| crystal | symmetry | case | method | remark | result |
|---|---|---|---|---|---|
| clean GaAs(110) | - | reaction Te(C2H5)2(g) → TeC2H5* + C2H5* (dissociative adsorption; TeC2H5 goes to the Ga atom and C2H5 to the As atom) at two bonded surface atoms (bare Ga and bare As), 1.35 nm² cell | HSE06-D3(BJ)//r2SCAN+rVV10 | not checked against measurements | precursor-state adsorption energy before reaction (negative = bound) -1.64 eV; E(product) − E(separated reactants) -1.92 eV |
| zinc-blende ZnSe | F-43m, No. 216 | germanium substitutional on zinc, charge +2, no free-carrier scattering, 1e20 defects/cm³ | HSE06 (partly with r2SCAN force constants) + T-matrix and Boltzmann transport | the same calculation in r2SCAN missed its lab check on dopants that give free carriers; the change in the bonds probably reaches beyond the atoms calculated | average defect scattering rate of 0.5 THz phonons from mass contrast alone 0.00024 ns⁻¹; average defect scattering rate of 1 THz phonons from mass contrast alone 0.0056 ns⁻¹; average defect scattering rate of 1.5 THz phonons from mass contrast alone 0.062 ns⁻¹; average defect scattering rate of 2 THz phonons from mass contrast alone 0.49 ns⁻¹; average defect scattering rate of 3 THz phonons from mass contrast alone 0.64 ns⁻¹ |
| the aqueous cleavage of the Si-Si bond of SiF3-SiH2SiH3 (a cluster model of silicon) by HF | - | 3 further explicit waters, etchant at 1 mol/L, associative path | B3LYP-D4/C-PCM | this method missed its lab check; B3LYP-D4 and ωB97M-V disagree, so the saddle may be misplaced | free energy difference at 25 °C between the two points that fix the ωB97M-V barrier (upper minus lower) 125.0 kJ mol⁻¹ |
| a-Ga2O3 | - | O vacancy holding one H (charge 0; as H on metal; the missing O was bonded to 3 Ga; nearest metals Ga at 1.5 Å, Ga at 1.7 Å, Ga at 2.7 Å, Ga at 2.8 Å and Ga at 3.4 Å) | HSE06 hybrid DFT | not checked against measurements; a learned potential made the glass | relative energy referenced to the average of the two adjacent charge states (if positive, not stable at any Fermi level) 0.69 eV |
| zinc-blende GaSb | - | pair made of a zinc substitutional on gallium and a tellurium substitutional on antimony, in its lowest form at each charge | HSE06 hybrid DFT | not checked against measurements | lowest eigenvalue of the elastic dipole tensor in charge state 0 (positive for lattice expansion) 0.4 eV; intermediate eigenvalue of the elastic dipole tensor in charge state 0 (positive for lattice expansion) 0.7 eV; largest principal value of the elastic dipole tensor in charge state 0 (positive for lattice expansion) 0.7 eV |
| the reaction SiH3N(CH3)2* → N(CH3)2* + SiH3* on Si-terminated NbSi2(10-12) precovered with 7.8 CH3 per nm² | - | 1.53 nm² cell | harmonic transition-state theory on rev-vdW-DF2 | this method missed its lab check on clean surfaces' barriers; the surface itself rearranges; the saddle has no imaginary mode on a rigid slab; the layer rearranges into a higher form than its reference, and a lower one may exist; may include a further rebuilding of the surface; may be too fast, as any rise to the separated fragments isn't counted | log10 of the forward rate constant in s⁻¹ at 200 °C -5.6; log10 of the forward rate constant in s⁻¹ at 300 °C -3.0; log10 of the forward rate constant in s⁻¹ at 400 °C -1.2 |
| single-layer α-In2Se3-structured In2SSe2 with atomic planes S/In/Se/In/Se from the bottom up | - | relaxed from a polar start, fourfold metal below and sixfold above | r2SCAN+rVV10 | not checked against measurements; another form is lower than the polar one | valence-band maximum (VBM) aligned to the vacuum above the slab (at a fraction 0.26 of the Γ→M line) -6.615 eV; conduction band minimum at Γ relative to the top vacuum level -5.731 eV |
| aqueous [BaBr(H2O)8]⁺ | - | capped square antiprismatic, singlet | ωB97M-V/SMD//B3LYP-D4 with 12 explicit outer waters | - | net intrinsic atomic orbital charge of the outer-sphere water molecules 0.31 e |
| magnesium-doped GaAlAs2 (P-4m2) with [Mg_Ga] = 1.4×10²¹ cm⁻³ (12.5% of that sublattice) | - | ordered alloy, periodic array of neutral dopants, at the undoped r2SCAN lattice, site symmetry -42m | r2SCAN meta-GGA | not checked against measurements | average Mg nearest-neighbor distance 2.551 Å; off-centre displacement of magnesium 0.00 Å; average nearest-neighbor distance of the replaced atom in the undoped crystal 2.460 Å |
| the reaction CH3CH2I* → CH3CHI* + H* on Ru(0001) precovered with 1.3 PhEt per nm² | - | 1.59 nm² cell, PhEt: ethylbenzene | RPBE//rev-vdW-DF2 | the clean surface's cell may differ in width; the clean surface's value is doubtful; further bonds break past the saddle; the top lies below the separated reactants or products | E_TS(covered) − E_TS(clean), both relative to the gas phase 1.24 eV |
| gallium at the coincidence-lattice interface of molybdenum (110) with the titanium-terminated (111) face of TiN | - | substituting on the most open Mo site, one solute atom per 0.98 nm², matched at 14:13 surface cells, rotated by 0.8°, TiN strained by 0.2% and -2.7% | r2SCAN meta-GGA | not checked against measurements; an idealized interface, with no sites tried inside the TiN | energy change on moving the solute from a substitutional site in bulk Mo to the segregation site -0.27 eV |
| o-HfO2 | Pca21, No. 29 | pair made of a tantalum substitutional on hafnium and a lanthanum substitutional on hafnium, charge -1, spin 1/2, about C1 symmetry, nucleus: Hf with 7 O at 2.04 to 2.24 Å, 3.51 Å from the atom with the most spin | DD-PBE0 on HSE06 geometries | the electron may be partly the host's own | N↑ − N↓ in the atom's Voronoi cell 0.004 electrons |